Simulation summary

van der Waals heterostructure of monolayer BN on polar monolayer In2Te3 (α-In2Se3 structure), √3×√3 on 1×1 cells, rotated by 30°, the polar layer strained to fit, the polar layer's dipole away from BN, which lies on its sixfold side / HSE06 on r2SCAN+rVV10 geometries (remark: not checked against measurements) / valence band maximum relative to the vacuum above (at 0.29 of the way from Γ to M in the supercell's folded zone) -5.782 eV / share of the valence band maximum on layer 1 from the bottom 99 % / share of the valence band maximum on layer 2 from the bottom 1 % / conduction band minimum relative to the vacuum above (at Γ in the supercell's folded zone) -4.478 eV / share of the conduction band minimum on layer 1 from the bottom 100 % / share of the conduction band minimum on layer 2 from the bottom 0.00 %
P21/c-phase HfO2 with an uncompensated oxygen-vacancy concentration of 3.12% of oxygen sites, clamped to the polar phase's (001) plane at 0% biaxial strain, in its own lowest orientation, Hf32O62 cell / GGA-PBEsol (remark: not checked against measurements) / computed band gap (counting any defect levels) 0.97 eV
HfZrO4 (Cmmm, No. 65), Au_Hf defect / G₀W₀@r2SCAN + r2SCAN relaxation energies (remark: spin-orbit coupling matters here, and is left out; less sure for a partly filled d or f shell; a charge may not be stable; the host's gap may be too narrow; not converged with the cell's size; not checked against measurements) / transition level above valence band (+1/0) 1.78 eV / transition level above valence band (0/-1) 1.64 eV
non-polar orthorhombic (Pbcn) Hf0.75Zr0.25O2 with uncompensated vacancies on 3.12% of the O sites, stress-free, one quasi-random Hf24Zr8O62 cell / GGA-PBEsol (remark: not checked against measurements) / shortest edge of the pseudocubic cell 4.956 Å / middle edge of the pseudocubic cell 5.165 Å / longest edge of the pseudocubic cell 5.637 Å
gas-phase reaction CoCl2(NHMe2) → CoCl2 + HNMe2 / a collision-limit estimate on ωB97M(2)//PBE0-D3(BJ) (remark: not checked against measurements) / log10 of an upper bound on the high-pressure rate constant in s⁻¹ (200 °C) 3.4 / log10 of an upper bound on the high-pressure rate constant in s⁻¹ (300 °C) 5.8 / log10 of an upper bound on the high-pressure rate constant in s⁻¹ (400 °C) 7.5
gaseous InF3(PH3) / PBE0-D3(BJ) / dipole moment 6.39 D / HOMO energy -9.78 eV / computed HOMO-LUMO gap 7.81 eV / zero-point energy 83.2 kJ/mol / standard entropy at 298 K 392 J/(mol K) / harmonic wavenumber of the strongest infrared band 599 cm-1
reaction Ti(N(CH3)2)* → Ti* + N(CH3)2* on Si-terminated C54-TiSi2(111) / harmonic transition-state theory on optB88-vdW//rev-vdW-DF2 (remark: the same calculation in rev-vdW-DF2 missed its lab check on barriers; the saddle has no imaginary mode on a rigid slab; the surface itself rearranges) / log10 of the forward rate constant in s⁻¹ (200 °C) -1.4 / log10 of the forward rate constant in s⁻¹ (300 °C) 0.8 / log10 of the forward rate constant in s⁻¹ (400 °C) 2.3 / log10 of the backward rate constant in s⁻¹ (300 °C, per site at unit coverages) 7.1
H:Si0.5Ge0.5(100)-(2×1) with both atoms of every dimer singly H-terminated, C atom (in C5H9N2, which has no bond to the surface; bonded to H, C and N; one of 2 alike) of reacted 1,3-dimethylimidazol-2-ylidene (turned into C5H9N2 (with H from the slab, with no bond to the surface)), coverage 0.82 per nm² / HSE06 ΔSCF on r2SCAN+rVV10 geometries (remark: not checked against measurements; one random arrangement of the alloy; other products may be lower) / core-level C 1s binding-energy shift (relative to C bonded to H, C and N in gaseous IMe) -0.64 eV
a-InGaZnO (In:Ga:Zn = 2:1:2), Zn atom (bonded to 5 O; to 4 O without the defect; 3.77 Å from the defect) at interstitial H (charge -1; as a hydroxyl; nearest metals Zn at 2.3 Å, In at 2.5 Å, Zn at 2.5 Å, In at 2.6 Å and Ga at 2.7 Å) / LAK on r2SCAN geometries (remark: such values missed their lab check; a learned potential made the glass; it may ionize in a larger cell; metals trap two of the electrons, and in HSE06 such forms are almost never as stable as charge +1; includes a lasting rearrangement of the glass) / quadrupole coupling C_Q of ⁶⁷Zn -15.8 MHz
Si(100)-(2×1) with every dimer capped by one OH and one H, the OH groups aligned on one side of the row, C atom (in C2H6Al; bonded to 3 H and Al; one of 2 alike) of reacted AlMe3 (split into C2H7AlO (with OH from the slab, on O) and CH3 (on Si)), coverage 0.85 per nm² / r2SCAN on r2SCAN+rVV10 geometries (remark: other products may be lower) / Bader charge of C (ground state) -0.60 e / Bader charge of C (with the core hole, counting its charge) -1.34 e / adsorbate's gain of Bader electrons with the core hole (which overstates the charge transfer) 0.14 / range of the initial-state C 1s shifts over the like atoms (highest less lowest) 0.30 eV
a-InGaZnO (In:Ga:Zn = 3:1:1), O atom (bonded to 4 In; 3.29 Å from the defect) at an O vacancy holding one H (charge +1; as H on metal; the missing O was bonded to 2 In and 1 Zn; nearest metals In at 1.9 Å, In at 2.2 Å, Zn at 3.0 Å, Ga at 3.2 Å and In at 3.7 Å) / LAK on r2SCAN geometries (remark: such values missed their lab check; a learned potential made the glass; includes a lasting rearrangement of the glass) / quadrupole coupling C_Q of ¹⁷O 1.61 MHz
SiCl* dissociation to Cl* and Si* on CoSi(100) with mixed Co/Si termination / harmonic transition-state theory on optB88-vdW//rev-vdW-DF2 (remark: the same calculation in rev-vdW-DF2 missed its lab check on barriers) / log10 of the forward rate constant in s⁻¹ (200 °C) 11.7 / log10 of the forward rate constant in s⁻¹ (300 °C) 11.8 / log10 of the forward rate constant in s⁻¹ (400 °C) 11.9 / log10 of the backward rate constant in s⁻¹ (300 °C, per site at unit coverages) 12.1
trimethyl gallium adsorbed on the bare (110) facet of NiAl, coverage 1.08 per nm², reacted: split into GaC2H6 (on Ni) and CH3 (on Al and Ni), 1 Ga-C bond opened / rev-vdW-DF2 / shortest bond from adsorbate Ga to surface Ni 2.55 Å
Mo(NH2)I2* → MoI2* + NH2* on the Mo/N-terminated β-Mo2N(001) surface / r2SCAN+rVV10//rev-vdW-DF2 (remark: this method puts whole depositions too far uphill; the program warned about an electronic state) / reaction energy (each species adsorbed separately) 0.41 eV
H-transfer step from adsorbed CNH2 to the Ru(10-11) surface, CNH2* → CNH* + H* / optB88-vdW//rev-vdW-DF2 (remark: the same calculation in rev-vdW-DF2 missed its lab check) / activation barrier from the adsorbed reactant 1.25 eV
IrAl (Pm-3m, No. 221), unsupported Ø 1.33 nm nanowire with [111] axial orientation, made, 54 atoms per repeat, as Al27Ir27, 300 K, current along the wire / RPBE on rescaled r2SCAN geometries (remark: not checked against measurements; functionals differ widely on its moments; its moments gain little, and may vanish with more k-points; the k-mesh may miscount a channel) / ballistic conductance (Fermi level shifted by -0.2 eV) 7.18 G₀ / ballistic conductance (Fermi level shifted by -0.1 eV) 6.61 G₀ / ballistic conductance (Fermi level shifted by +0.1 eV) 5.45 G₀ / ballistic conductance (Fermi level shifted by +0.2 eV) 4.54 G₀
a-InGaZnO (In:Ga:Zn = 2:3:1), O atom (bonded to 2 In and 1 Ga; 2.75 Å from the defect) at an O vacancy holding one H (charge +1; as H on metal; the missing O was bonded to 1 In and 2 Ga; nearest metals Ga at 1.8 Å, In at 2.2 Å, Ga at 2.9 Å, Ga at 3.4 Å and Ga at 3.6 Å) / HSE06 on r2SCAN geometries (remark: such values missed their lab check; a learned potential made the glass; includes a lasting rearrangement of the glass) / quadrupole coupling C_Q of ¹⁷O 5.79 MHz
gaseous Ir(acac)(C4H6), name: (acetylacetonato)(butadiene)iridium / ωB97M-V without VV10//ωB97X-D3(BJ) / dipole moment 2.05 D
Al(N(CH3)2)2Cl adsorbed on Al-terminated θ-CuAl2(001) / rev-vdW-DF2 (remark: this method missed its lab check on binding energies) / harmonic free energy of adsorption at 10 Pa (200 °C) -1.20 eV / harmonic free energy of adsorption at 10 Pa (300 °C) -0.88 eV / harmonic free energy of adsorption at 10 Pa (400 °C) -0.56 eV
underdense amorphous InGaZnO4 of density 5.24 g/cm³, O atom (bonded to 1 In, 1 Ga and 2 Zn at 1.80 to 2.30 Å), defect-free, quenched sample 6 / HSE06 on r2SCAN geometries (remark: such values missed their lab check; a learned potential made the glass) / quadrupole coupling C_Q of ¹⁷O 3.84 MHz
HfSiO4 (I4_1/amd, No. 141), V_Si defect, net spin 1 μB at charge -3 and 0 μB at charge -4, in a metastable form at charge -3 / r²SCAN (remark: one charge is never the lowest (negative U); an unsure charge correction; this method missed its lab check) / transition level above valence band (-3/-4) 1.85 eV / transition level below conduction band (-3/-4) 4.14 eV
the reaction cyclo[C(CH2CH3)CH2CH2CHCH]* → EtCpH* + H* on Ni-terminated δ-Ni2Si(100) (axes b < a < c), EtCpH: 1-ethylcyclopentadiene / rev-vdW-DF2 (remark: not checked against measurements) / reaction energy (each species adsorbed separately) -0.28 eV
free-standing (110) film of 3 cation layers cut from zinc blende (F-43m) GaN, indexed on a 4.5 × 4.5 × 4.5 Å cell, bare / r2SCAN+rVV10 (remark: the same calculation in HSE06 missed its lab check; the k-mesh can miss a band edge) / ionisation energy (from the bulk band edge, mean of both faces) 5.99 eV
thermal (plasma-free) ALD of Mo on the (111) face of molybdenum with each Mo((CH3)3CN)2(N(CH3)2)2 dose followed by a dose of N2H4, doses: 10 Pa for 2 s then 100 Pa for 10 s, with 5 s purges / a mean-field microkinetic model on RPBE//rev-vdW-DF2 (worse than guessing on published processes) (remark: this model missed its lab check; the model has no sink for the precursor's carbon, so any that stays limits growth; saturation is unsure, as dense layers rebuild the surface; no growth of Mo, with solid Mo2C favoured; that may be false, as this functional puts deposition too far uphill) / net Mo growth per cycle (100 °C) 0.00 atoms/nm²